Calculated properties

A complex of a Fe interstitial and substitutional B (Fe_i–B_Si) in c-silicon (charge +1, spin 2, about Cs symmetry, nucleus: Si with 4 Si at 2.36 to 2.42 Å and 1 Fe at 2.74 Å, 2.74 Å from the atom with the most spin) was studied in HSE06 hybrid DFT (remark: the isotropic part lacks core polarization), where its isotropic ²⁹Si hyperfine coupling a equals -7.48 MHz and its axial ²⁹Si hyperfine coupling b (A∥ = a + 2b) equals -1.35 MHz. Within rev-vdW-DF2 with spin-orbit coupling, the AbbA BccB stacking configuration of a parallel InSe bilayer (P_⊥ = 0.5 GPa, sites bottom → top, anions uppercase) (remark: not checked against measurements) is found to have a theoretical band gap of 0.90 eV. the elementary step CH3NC(CH3)NCH* + O* → CH3NC(CH3)NC* + OH* on Ir(111) was studied in optB88-vdW//rev-vdW-DF2 (remark: the same calculation in rev-vdW-DF2 missed its lab check), where its activation barrier from the separately adsorbed reactants equals 1.48 eV. A C atom (bonded to 3 H and Si; one of 3 alike) of intact adsorbed SiMe3(NMe2) on bare, unpassivated (10-10) AlN (at a coverage of 1.08/nm²) was studied in PBEsol ΔSCF on r2SCAN+rVV10 geometries (remark: its lab check passed, but had no case like this; at best metastable, as a reacted form is lower), where its core-level C 1s binding energy (from the vacuum level of the adsorbate-free surface, calibrated to one measured line) equals 289.16 eV. Within r2SCAN with semicore states, an In atom (bonded to 6 O at 2.12 to 2.38 Å) in amorphous InGaZnO4 cooled from the melt at 270 K/ps (pristine, quenched model 6) (remark: such values missed their lab check, which had only other elements; a learned potential made the glass) is found to have a quadrupole coupling C_Q of ¹¹⁵In of -231 MHz. the conversion of H2O2 and Si(GeH3)(SiH3)2(SiH2OH) to H2O and Si(GeH3)(SiH3)2(OSiH2OH) in an aqueous medium (1 M undissociated species in pure water, implicit solvent only) was studied in PBE0-D3(BJ)/SMD//B3LYP-D4 (remark: checked against only a few measurements), where its Gibbs energy of reaction at 25 °C equals -471.5 kJ/mol. the reaction SiHCl(a) → SiH(a) + Cl(a) on IrSi(011), Si termination, b < a < c axis convention was studied in harmonic transition-state theory on r2SCAN+rVV10//rev-vdW-DF2 (remark: the same calculation in rev-vdW-DF2 missed its lab check on barriers; no saddle, as the path falls straight to the products), where its log10 of the forward rate constant in s⁻¹ (200 °C) equals 9.8, its log10 of the forward rate constant in s⁻¹ (300 °C) equals 10.3, its log10 of the forward rate constant in s⁻¹ (400 °C) equals 10.6 and its log10 of the backward rate constant in s⁻¹ (300 °C, per site at unit coverages) equals 9.8. Within PBEsol (partly with r2SCAN force constants) + T-matrix and Boltzmann transport, Si-site Y (Y_Si) in 4H-silicon carbide (#186) (4H, Si(k) site, q = -1, defect concentration 1×10²⁰ cm⁻³, free-carrier scattering neglected) (remark: the same calculation in r2SCAN missed its lab check on dopants that give free carriers; from a small supercell, whose images affect the defect strongly) is found to have a mean phonon-defect scattering rate from the mass change alone (2 THz) of 0.47 ns⁻¹, a mean phonon-defect scattering rate from the mass change alone (3 THz) of 3.2 ns⁻¹, a mean phonon-defect scattering rate from the mass change alone (4 THz) of 17 ns⁻¹, a mean phonon-defect scattering rate from the mass change alone (6 THz) of 280 ns⁻¹, a mean phonon-defect scattering rate from the mass change alone (8 THz) of 79 ns⁻¹ and a mean phonon-defect scattering rate from the mass change alone (12 THz) of 57 ns⁻¹.